ferroelectric o-phase (Pca21) ZrO2 (001) layer between two grounded W (110) contacts, body-centred cubic W strained onto a film of 8 cation planes, atomically abrupt contacts, single-domain state, zero of polarisation at cubic fluorite | r²SCAN+rVV10 (remark: this method missed its lab check; includes any change in the interface's bonding) | switching-induced shift of the electron injection barrier (P away from minus toward the electrode) -0.34 eV | effective screening length -0.026 Å
the gas-phase oxidative addition Ir(C2H4)Cp + N2H4 → Ir(C2H4)(NH2)2Cp | r²SCAN-D4//ωB97X-D3(BJ) (remark: the same calculation in ωB97M-V missed its lab check on transition metals' reaction enthalpies) | molar reaction enthalpy Δ_rH at T = 298 K -183.5 kJ mol⁻¹
HfO2 in the monoclinic P21/c phase with Y on 12.5% of the cation sites, charge-compensating O vacancies on 3.12% of the O sites and the dopants clustered together on neighbouring sites, Hf28Y4O62 supercell, zero stress | HSE06 on r²SCAN+rVV10 geometries (remark: not checked against measurements) | calculated E_g (counting any defect levels) 5.28 eV
P substituting for Ru at the Σ5 (210)[001] symmetric tilt grain boundary in CsCl-type RuAl, 0.84 solute atoms per nm² | r²SCAN | closest P-Ru approach 2.29 Å | closest P-Al approach 2.58 Å | additional expansion perpendicular to the boundary plane vs. the clean boundary -0.02 Å
the reaction Zr(CH3)2* → Zr(CH2)(CH3)* + H* on Si-terminated ZrSi2(021) (axes c < a < b) | optB88-vdW//rev-vdW-DF2 (remark: the same calculation in rev-vdW-DF2 missed its lab check) | transition-state energy relative to the adsorbed reactant 0.81 eV
baddeleyite-type HfO2, Si(Hf)–W(Hf) complex, N↑ − N↓ equivalent to 1 μB at q = +3 and 0 μB at q = +2 | r²SCAN (remark: the same atoms are lower as another defect; one charge would lose its carrier to a band) | mass-weighted structural difference ΔQ = (Σ m_i ΔR_i²)^½ between charge states +3 and +2 2.97 amu^½ Å | maximum atomic displacement between charge states +3 and +2 0.21 Å
vacant O site near the junction of GeO2 with the (001) surface of Ge, 0.9 Å from interface 2 in a-GeO2, coordinated by 2 Ge | HISS (remark: one site in one model; a metastable level in HSE06; the same calculation in HSE06 missed its lab check) | +2/+1 trap level above the germanium valence band edge 0.04 eV
gas-phase ion-pair formation e⁻ + ScCl2(OSiMe3) → ScCl(OSiMe3)⁺ (rearranged) + Cl⁻ + e⁻ | r²SCAN-D4//ωB97X-D3(BJ) (remark: not checked against measurements) | thermochemical threshold E_th(0 K) 7.66 eV
baddeleyite (ZrO2), Al(Zr)–C(O) complex, charge 0, spin 1/2, on the O site with 3 Zr at a mean 2.09 Å, about C1 symmetry, nucleus: Al with 3 O at 1.78 to 1.89 Å and 1 C at 1.95 Å, part of the defect, 1.95 Å from the atom with the most spin | r²SCAN on HSE06 geometries (remark: this charge is never the stable one) | ²⁷Al C_Q -14.2 MHz | net spin within the atom's Voronoi cell 0.003 electrons
gaseous RuCl3I | PW6B95-D3(BJ)//ωB97X-D3(BJ) (remark: a ground state's spin is unsure) | singlet–triplet gap (E_T − E_S) 20.1 kJ mol⁻¹ | energy of the quintet relative to the singlet 24.9 kJ/mol
zinc-blende GaAs (F-43m), Zr on Ga's site, in its lowest form at each charge | r²SCAN | relaxation volume ΔV_rel of the 0 charge state 14.1 Å³ | minimum dE_f/dε over defect orientations for biaxial tensile strain in the (001) plane, charge state 0 -88 meV/% | (dE_f/dε_∥)_max over orientations, (001) biaxial strain, tension positive, q = 0 -44 meV/% | dE_f/dε for uniaxial stress ∥ [110] (ε > 0 in tension, q = 0, min. over orientations) -43 meV/% | strain derivative of the defect formation energy for uniaxial stress along [110] (tensile strain positive), charge state 0, maximum over defect orientations -21 meV/%
alpha-quartz SiO2, As(Si)–S(O) complex, charge 0, spin 1/2, about C1 symmetry, nucleus: O with 1 Si at 1.63 Å and 1 As at 1.79 Å, 4.02 Å from the atom with the most spin | HSE | N_p↑ − N_p↓ in the atom's PAW sphere 0.151 electrons
MgO, F(O)–N(O) complex, charge +1, spin 1/2, about C2 symmetry, nucleus: Mg with 5 O at 2.05 to 2.11 Å and 1 N at 2.17 Å, 2.17 Å from the atom with the most spin, mean of 2 alike | DD-PBE0 on HSE06 geometries | e²qQ/h for ²⁵Mg 2.36 MHz | net spin within the atom's Voronoi cell 0.035 electrons
BAs (F-43m, #216), B-site Cd at the 30° As-core Shockley partial, Burgers vector 1/6⟨112⟩, line along ⟨110⟩, glide plane (111), core structure: glide set, with its core atoms paired along the line, one defect per 13.5 Å of line | HSE06 on r²SCAN geometries (remark: not checked against measurements) | equilibrium charge state q at the dislocation core for E_F = E_VBM + E_g/2 -1 e | equilibrium charge state q in the bulk for E_F = E_VBM + E_g/2 -1 e | 0/-1 charge-state transition energy in the bulk crystal, away from the dislocation, referenced to the bulk valence band edge 0.25 eV
amorphous In-Ga oxide (In:Ga = 2:1), In atom (with a share of the trapped electrons; neighbours O at 2.08, 2.15, 2.27 and 2.33 Å; nearest metal In at 2.83 Å; 1.94 Å from the defect) at an O vacancy (charge 0; the missing O was bonded to 2 In and 1 Ga; nearest metals In at 1.7 Å, In at 1.9 Å, Ga at 2.0 Å, In at 3.6 Å and In at 3.8 Å) | LAK ΔSCF on r²SCAN geometries (remark: not checked against measurements; a learned potential made the glass) | ΔBE(In 3d) relative to the In mean in the defect-free film -0.55 eV
gaseous MoO2(acac)(CH3), acac: acetylacetonate | ωB97X-D3(BJ) | μ_tot 6.67 D
CH3CH2OH on the (0001) surface of ruthenium precovered with 2.0 CH2CHCHCH2 species per nm², simulation cell of 1.02 nm² in the surface plane | r²SCAN+rVV10//rev-vdW-DF2 (remark: the same calculation in rev-vdW-DF2 missed its lab check on clean surfaces; it binds differently on the clean surface) | shift in adsorption energy vs. the clean surface (positive if weaker) 0.28 eV
α-Al2O3 (R-3c), La on Al's site next to interstitial O, charge +2, spin 1, about C1 symmetry, nucleus: O with 1 O at 1.32 Å, 2 Al at 1.88 to 2.11 Å and 1 La at 2.60 Å, 5.15 Å from the atom with the most spin | PBEsol on HSE06 geometries | a_iso(¹⁷O) -5.71 MHz | anisotropic ¹⁷O hyperfine coupling constant b (A∥ = a + 2b) -22.2 MHz | eQV_zz/h at the ¹⁷O nucleus -14.2 MHz | net spin within the atom's Voronoi cell 0.252 electrons
an O vacancy near the interface of SiO2 on the polar faces of GaN, 6.1 Å into the amorphous SiO2 from interface 1, the Ga face, (0001), of GaN against SiO2, total charge 0, reaction: Si-Si + HF → Si-F + H-Si | r²SCAN+rVV10 (remark: one path at one site in one model; may include a change elsewhere in the stack; not checked against measurements) | initial-state energy relative to the isolated neutral site and gas-phase HF -0.39 eV | energy of the transition state with respect to the neutral site plus free HF 0.71 eV | formation energy of the final state from the neutral site and gas-phase HF -3.25 eV
HfSiO4 (I41/amd), Y on Hf's site next to Y on Hf's site, charge 0, spin 1, about C2h symmetry, nucleus: O with 1 Si at 1.62 Å, 1 Hf at 2.10 Å and 1 Y at 2.33 Å, 2.88 Å from the atom with the most spin, mean of 4 alike | HSE | principal component of A(¹⁷O) with the smallest absolute value 0.51 MHz | ¹⁷O principal hyperfine coupling constant (middle by magnitude) 0.69 MHz | principal component of A(¹⁷O) with the largest absolute value -4.44 MHz | A_iso^core(¹⁷O) 1.33 MHz
ZnTe, H(i)–H(i) complex, charge 0, nearly D2d symmetry, local vibrational mode: the highest of 4, mainly a stretch of H-H | PBEsol at r²SCAN's lattice | harmonic vibrational frequency (64-site supercell, single k-point) 3933 cm⁻¹
V2N (P-31m, #162), bound C–vacancy pair, with the vacancy on the N site,, the lowest of the inequivalent N sites, C coordinated by 6 V, vacancy formation included, C referenced to diamond, removed N to the pure element | PBEsol on rescaled r²SCAN geometries (remark: not checked against measurements) | solution energy without ZPE correction 1.60 eV
aqueous HO2⁻ oxidizing the Si-Si bond of the silicon model cluster SiH3-SiH3, additional explicit waters: none, etchant: 1 mol/L, oxidation mechanism: stepwise | PBE0-D3(BJ)/SMD//B3LYP-D4 (remark: this method missed its lab check; the change with temperature is unreliable; with so few waters the barrier may be far off) | log10 of the Eyring rate constant per bond (s⁻¹) at 80 °C and 1 M etchant 7.3
wurtzite ZnO (P63mc), Sn on Zn's site next to interstitial H, net spin 0 μB at charge +3 and 1 μB at charge +2, in a metastable form at charge +3 | DD-r²SCAN (remark: one charge is never the lowest (negative U); the pair isn't bound at some charges; from an extrapolated curve; such values missed their lab check) | relaxation energy in charge state +2, from the equilibrium geometry of charge state +3 0.95 eV
cobalt interstitial in hydrogenated SiCN glass, 21 at.% hydrogen, q = +1, mean over supercells | r²SCAN+rVV10 on r²SCAN geometries (remark: not checked against measurements; the glass is a bond-switching model; the guest binds to a flaw of the glass in some cells; the glass settles at the lowest site, which raises the barrier; a lower path may be missing) | E_m for migration 10 Å away from the lowest-energy site 2.77 eV
decomposition Si(CH3)2(N(C(CH3)(NCH3))(CH3))(a) → Me-amd(a) + Si(CH3)2(a) on Co (0001), Me-amd: N,N'-dimethylacetamidinate | optB88-vdW//rev-vdW-DF2 (remark: the same calculation in rev-vdW-DF2 missed its lab check) | transition-state energy relative to the adsorbed reactant 0.30 eV
the gas-phase abstraction SiH2Cl2 + F → SiHCl2 + HF | PW6B95-D3(BJ) on a saddle from the learned potential OrbMol-v2 (remark: not checked against measurements; DFT didn't confirm this saddle) | electronic energy of the doublet transition state relative to the separated reactants -4.8 kJ mol⁻¹
gas-phase dissociative electron attachment e⁻ + Hf(NHtBu)(OMe)3 → Hf(OMe)3⁻ + NHtBu | ωB97M-V//ωB97X-D3(BJ) (remark: not checked against measurements) | thermochemical threshold E_th(0 K) 4.02 eV
amorphous gallium zinc oxide with an atomic Ga:Zn ratio of 1:2, O atom (bonded to 1 Ga and 2 Zn; 3.22 Å from the defect) at interstitial H (charge -1; as a hydroxyl; nearest metals Ga at 2.4 Å, Ga at 2.5 Å, Zn at 2.8 Å, Ga at 2.8 Å and Zn at 3.3 Å) | r²SCAN (remark: such values missed their lab check; a learned potential made the glass; it may ionize in a larger cell; metals trap two of the electrons, and in HSE06 such forms are almost never as stable as charge +1; includes a lasting rearrangement of the glass) | C_Q(¹⁷O) 4.76 MHz | asymmetry η_Q of the quadrupole coupling tensor 0.47
overall reaction PtF6 (g) + 3H2 (g) → Pt (s) + 6HF (g) | CCSD(T) with measured sublimation enthalpies | ΔH_rxn(298 K) -11.53 eV
rock salt GaN with Zn on 16.7% of the cation sites and Sn on 16.7% of the cation sites, stress-free, one quasi-random Ga32Zn8Sn8N48 cell | DFT-LDA (remark: not checked against measurements) | unit-cell dimension a 4.280 Å
W2C (P-31m), dissolved Y, rich limits set by the pure elements or spontaneous vacancies, ignoring other compounds | r²SCAN (remark: this method missed its lab check) | W-rich equilibrium activation enthalpy of diffusion via V_W, with its most stable site as the zero of energy 4.26 eV | Q (V_W mechanism, equilibrium, C-rich, from the most stable site) 4.22 eV